First-principles data

We ran r2SCAN meta-GGA on tetragonal InCu₂BS₄ (I4̄) and found that its position of the strongest infrared absorption band is 583 cm-1, its intensity of the strongest IR band is 1130 km/mol, its summed IR intensity ΣI_IR is 2402 km/mol and its highest polar LO phonon frequency is 606 cm-1.
We ran r2SCAN meta-GGA on marcasite-type OsP₂ (Pnnm) and found that its position of the strongest infrared absorption band is 255 cm-1, its intensity of the strongest IR band is 972 km/mol, its summed IR intensity ΣI_IR is 2525 km/mol and its highest polar LO phonon frequency is 421 cm-1.
We ran r2SCAN meta-GGA on tetragonal Ti₂Ca₂BaH₁₄ (I4/mmm) and found that its position of the strongest infrared absorption band is 1150 cm-1, its intensity of the strongest IR band is 8914 km/mol, its summed IR intensity ΣI_IR is 25451 km/mol and its highest polar LO phonon frequency is 1483 cm-1.
We ran r2SCAN meta-GGA on Sc2P3N7 (P-421m) and found that its position of the strongest infrared absorption band is 969 cm-1, its intensity of the strongest IR band is 3367 km/mol, its summed IR intensity ΣI_IR is 16890 km/mol and its highest polar LO phonon frequency is 1186 cm-1.
We ran r²SCAN+U and HSE06 on CaTiF5 (C2/c) and found that its position of the strongest infrared absorption band is 544 cm-1, its intensity of the strongest IR band is 790 km/mol, its summed IR intensity ΣI_IR is 2539 km/mol and its highest polar LO phonon frequency is 709 cm-1.
We ran r2SCAN meta-GGA on SrInTaO5 (C2/c) and found that its position of the strongest infrared absorption band is 505 cm-1, its intensity of the strongest IR band is 1647 km/mol, its summed IR intensity ΣI_IR is 9038 km/mol and its highest polar LO phonon frequency is 774 cm-1.
We ran r²SCAN+U and HSE06 on triclinic MnMgBiO₆ (P1̄) and found that its position of the strongest infrared absorption band is 518 cm-1, its intensity of the strongest IR band is 1255 km/mol, its summed IR intensity ΣI_IR is 8994 km/mol and its highest polar LO phonon frequency is 673 cm-1.
When Cd2(SO4)(OH)2 (C2/c) is calculated with r2SCAN meta-GGA, the position of the strongest infrared absorption band is 3653 cm-1, the intensity of the strongest IR band is 1113 km/mol, the summed IR intensity ΣI_IR is 6264 km/mol and the highest polar LO phonon frequency is 3674 cm-1.
We ran r2SCAN meta-GGA on monoclinic Ca₄SmO₁₀B₃ (Cm) and found that its position of the strongest infrared absorption band is 1255 cm-1, its intensity of the strongest IR band is 3149 km/mol, its summed IR intensity ΣI_IR is 13420 km/mol and its highest polar LO phonon frequency is 1360 cm-1.
We ran r²SCAN+rVV10 and r²SCAN on tetragonal HfBaSeS₂ (P4/mmm) and found that its position of the strongest infrared absorption band is 333 cm-1, its intensity of the strongest IR band is 2260 km/mol, its summed IR intensity ΣI_IR is 4901 km/mol and its highest polar LO phonon frequency is 421 cm-1.
When SrZnB2O5 (C2) is calculated with r2SCAN meta-GGA, the position of the strongest infrared absorption band is 1364 cm-1, the intensity of the strongest IR band is 2116 km/mol, the summed IR intensity ΣI_IR is 6322 km/mol and the highest polar LO phonon frequency is 1494 cm-1.
We ran r²SCAN+rVV10 and r²SCAN on orthorhombic SiOF₂ (Pbcm) and found that its position of the strongest infrared absorption band is 1144 cm-1, its intensity of the strongest IR band is 714 km/mol, its summed IR intensity ΣI_IR is 1835 km/mol and its highest polar LO phonon frequency is 1290 cm-1.
When tetragonal Ga₂MgGeN₄ (I4̄2m) is calculated with r2SCAN meta-GGA, the position of the strongest infrared absorption band is 564 cm-1, the intensity of the strongest IR band is 3792 km/mol, the summed IR intensity ΣI_IR is 7145 km/mol and the highest polar LO phonon frequency is 787 cm-1.
When monoclinic AlSO₄F (C2/c) is calculated with r2SCAN meta-GGA, the position of the strongest infrared absorption band is 1179 cm-1, the intensity of the strongest IR band is 1004 km/mol, the summed IR intensity ΣI_IR is 4631 km/mol and the highest polar LO phonon frequency is 1305 cm-1.
We ran r2SCAN meta-GGA on tetragonal Mo₂AgLaO₈ (I4̄) and found that its position of the strongest infrared absorption band is 778 cm-1, its intensity of the strongest IR band is 3810 km/mol, its summed IR intensity ΣI_IR is 10312 km/mol and its highest polar LO phonon frequency is 896 cm-1.
We ran r2SCAN meta-GGA on triclinic PbC₄NH₅S₂ (P1̄) and found that its position of the strongest infrared absorption band is 1002 cm-1, its intensity of the strongest IR band is 400 km/mol, its summed IR intensity ΣI_IR is 2296 km/mol and its highest polar LO phonon frequency is 3474 cm-1.
We ran r²SCAN and HSE06 on monoclinic TiGd₂O₅ (P2₁/c) and found that its position of the strongest infrared absorption band is 666 cm-1, its intensity of the strongest IR band is 1196 km/mol, its summed IR intensity ΣI_IR is 7554 km/mol and its highest polar LO phonon frequency is 856 cm-1.
We ran r2SCAN meta-GGA on monoclinic PdNa₂P₂O₇ (C2/c) and found that its position of the strongest infrared absorption band is 1010 cm-1, its intensity of the strongest IR band is 1607 km/mol, its summed IR intensity ΣI_IR is 6424 km/mol and its highest polar LO phonon frequency is 1230 cm-1.
When ScF3 (Pm-3m) is calculated with r2SCAN meta-GGA, the position of the strongest infrared absorption band is 468 cm-1, the intensity of the strongest IR band is 1633 km/mol, the summed IR intensity ΣI_IR is 2148 km/mol and the highest polar LO phonon frequency is 672 cm-1.
When monoclinic MnAg₂F₆ (C2/m) is calculated with r²SCAN+U and HSE06, the position of the strongest infrared absorption band is 583 cm-1, the intensity of the strongest IR band is 733 km/mol, the summed IR intensity ΣI_IR is 2391 km/mol and the highest polar LO phonon frequency is 663 cm-1.
When monoclinic WScCa₂O₆ (P2₁/c) is calculated with r²SCAN+U and HSE06, the position of the strongest infrared absorption band is 236 cm-1, the intensity of the strongest IR band is 1267 km/mol, the summed IR intensity ΣI_IR is 12162 km/mol and the highest polar LO phonon frequency is 763 cm-1.
We ran r2SCAN meta-GGA on tetragonal Cd₃SiO₅ (P4/nmm) and found that its position of the strongest infrared absorption band is 895 cm-1, its intensity of the strongest IR band is 1722 km/mol, its summed IR intensity ΣI_IR is 5678 km/mol and its highest polar LO phonon frequency is 1012 cm-1.
We ran r2SCAN meta-GGA on BaGeSi3O9 (P-6c2) and found that its position of the strongest infrared absorption band is 979 cm-1, its intensity of the strongest IR band is 2648 km/mol, its summed IR intensity ΣI_IR is 10587 km/mol and its highest polar LO phonon frequency is 1118 cm-1.
When monoclinic Bi₂S₃ (C2/m) is calculated with r²SCAN+rVV10 and r²SCAN, the position of the strongest infrared absorption band is 104 cm-1, the intensity of the strongest IR band is 1395 km/mol, the summed IR intensity ΣI_IR is 4393 km/mol and the highest polar LO phonon frequency is 290 cm-1.
When orthorhombic RbGeBr₃ (Pna2₁) is calculated with r²SCAN+rVV10 and r²SCAN, the position of the strongest infrared absorption band is 160 cm-1, the intensity of the strongest IR band is 226 km/mol, the summed IR intensity ΣI_IR is 794 km/mol and the highest polar LO phonon frequency is 217 cm-1.
We ran r²SCAN+U and HSE06 on monoclinic MnAsO₄·H₂O (C2/c) and found that its position of the strongest infrared absorption band is 3265 cm-1, its intensity of the strongest IR band is 2940 km/mol, its summed IR intensity ΣI_IR is 9545 km/mol and its highest polar LO phonon frequency is 3332 cm-1.
We ran r2SCAN meta-GGA on monoclinic GeSiON₂ (Cm) and found that its position of the strongest infrared absorption band is 831 cm-1, its intensity of the strongest IR band is 1129 km/mol, its summed IR intensity ΣI_IR is 5092 km/mol and its highest polar LO phonon frequency is 1135 cm-1.
When CsHoS2 (P63/mmc) is calculated with r²SCAN+rVV10 and r²SCAN, the position of the strongest infrared absorption band is 177 cm-1, the intensity of the strongest IR band is 1079 km/mol, the summed IR intensity ΣI_IR is 1410 km/mol and the highest polar LO phonon frequency is 295 cm-1.
We ran r²SCAN and PBEsol+U on hauerite (MnS2) (Pa-3) and found that its position of the strongest infrared absorption band is 184 cm-1, its intensity of the strongest IR band is 368 km/mol, its summed IR intensity ΣI_IR is 676 km/mol and its highest polar LO phonon frequency is 263 cm-1.
We ran r²SCAN+rVV10 and r²SCAN on rhombohedral Te (R3̄) and found that its position of the strongest infrared absorption band is 83 cm-1, its intensity of the strongest IR band is 194 km/mol, its summed IR intensity ΣI_IR is 412 km/mol and its highest polar LO phonon frequency is 147 cm-1.
When trigonal AgYP₂S₆ (P3̄1c) is calculated with r²SCAN+rVV10 and r²SCAN, the position of the strongest infrared absorption band is 565 cm-1, the intensity of the strongest IR band is 1790 km/mol, the summed IR intensity ΣI_IR is 3397 km/mol and the highest polar LO phonon frequency is 601 cm-1.
When triclinic FeP₄O₁₁ (P1̄) is calculated with r²SCAN+U and HSE06, the position of the strongest infrared absorption band is 1061 cm-1, the intensity of the strongest IR band is 1432 km/mol, the summed IR intensity ΣI_IR is 12151 km/mol and the highest polar LO phonon frequency is 1375 cm-1.